DFT results

At the HSE06 hybrid DFT level, monoclinic Cd6MgZnS8 (cadmium magnesium zinc sulfide) (Pm) (remark: doubtful: it includes the strain energy of another functional's geometry) shows an energy of mixing ΔE_mix (reference states: Cd3ZnS4 and Cd3MgS4, both in space group R3m) of 0.070 meV/atom.